HSE06 run on baddeleyite-type hafnium oxide, Ta–H defect pair (Ta_Hf–H_i), total magnetization (μB): 1 for q = +1, 0 for q = 0, metastable minimum for q = +1 (remark: one charge is never the lowest (negative U)) finished: mass-weighted displacement ΔQ between the charge states (+1/0) = 5.25 amu^½ Å, largest displacement of an atom between the charge states (+1/0) = 1.05 Å
DD-r2SCAN run on magnesium oxide, Hg dopant on a Mg site (Hg_Mg), total magnetic moment 1 μB for q = +1 and 0 μB for q = 0 finished: mass-weighted displacement ΔQ between the charge states (+1/0) = 1.33 amu^½ Å, largest displacement of an atom between the charge states (+1/0) = 0.12 Å
DD-r2SCAN run on ordered Hf0.5Zr0.5O2 (Pc, monoclinic), Hf vacancy (V_Hf), total magnetic moment 0 μB for q = 0 and 1 μB for q = -1 (remark: the same atoms are lower as another defect) finished: mass-weighted displacement ΔQ between the charge states (0/-1) = 6.04 amu^½ Å, largest displacement of an atom between the charge states (0/-1) = 1.02 Å
DD-r2SCAN run on 4H-silicon carbide (P6_3mc, hexagonal), N–N defect pair (N_C–N_i), k configuration on the C sublattice, M(q = +2) = 0 μ_B, M(q = +1) = 1 μ_B (remark: the pair isn't bound at some charges) finished: mass-weighted displacement ΔQ between the charge states (+2/+1) = 0.80 amu^½ Å, largest displacement of an atom between the charge states (+2/+1) = 0.09 Å
HSE06 run on gallium nitride, Ta interstitial (Ta_i), total magnetization (μB): 1 for q = +2, 0 for q = +1, metastable minimum for q = +1 (remark: the same atoms are lower as another defect) finished: mass-weighted displacement ΔQ between the charge states (+2/+1) = 6.35 amu^½ Å, largest displacement of an atom between the charge states (+2/+1) = 0.60 Å
r²SCAN run on aluminum nitride, As dopant on a N site (As_N), total magnetic moment 1 μB for q = +1 and 0 μB for q = 0 finished: mass-weighted displacement ΔQ between the charge states (+1/0) = 1.49 amu^½ Å, largest displacement of an atom between the charge states (+1/0) = 0.21 Å
r²SCAN run on bixbyite indium oxide, Mn dopant on an In site (Mn_In), 6-fold O-coordinated In site, mean distance 2.18 Å, total magnetic moment 3 μB for q = +1 and 4 μB for q = 0, metastable configuration for q = 0 (remark: one charge would lose its carrier to a band) finished: mass-weighted displacement ΔQ between the charge states (+1/0) = 2.46 amu^½ Å, largest displacement of an atom between the charge states (+1/0) = 0.28 Å
HSE06 run on interstitial O near the interface of Si2N2O on Si(001), 1.8 Å into the Si from interface 2, bonded to 2 Si at charge 0, bonded to 2 Si at charge -2 (remark: one site in one model; one charge is only metastable; this method missed its lab check; includes rebonding) finished: mass-weighted displacement ΔQ between the charge states (0/-1) = 11.6 amu^½ Å
HISS run on α-quartz SiO2 (P3221), Zr on Si's site next to interstitial O, net spin 0 μB at charge 0 and 1 μB at charge -1 finished: mass-weighted displacement ΔQ between the charge states (0/-1) = 4.90 amu^½ Å, largest displacement of an atom between the charge states (0/-1) = 0.64 Å
HSE06 run on hexagonal germanium dioxide, Mg dopant on a Ge site (Mg_Ge), m = 4 μB (q = +2) and 3 μB (q = +1), metastable geometry for q = +2 and +1 (remark: the same atoms are lower as another defect) finished: mass-weighted displacement ΔQ between the charge states (+2/+1) = 3.14 amu^½ Å, largest displacement of an atom between the charge states (+2/+1) = 0.26 Å
HSE06 run on interstitial H near the interface of amorphous HfO2 on amorphous In2O3, 3.2 Å into the amorphous In2O3 from interface 1, bonded to 1 O at charge +1, bonded to 1 In at charge -1 (remark: one site in one model; one charge is only metastable; includes a wider rearrangement of the stack; this method missed its lab check; includes rebonding) finished: mass-weighted displacement ΔQ between the charge states (+1/0) = 17.4 amu^½ Å
r²SCAN run on rutile (titanium dioxide), Ir dopant on a Ti site (Ir_Ti), total magnetic moment 2 μB for q = +3 and 3 μB for q = +2 (remark: the spin is unsure; depends on the cell's size) finished: mass-weighted displacement ΔQ between the charge states (+3/+2) = 0.90 amu^½ Å, largest displacement of an atom between the charge states (+3/+2) = 0.05 Å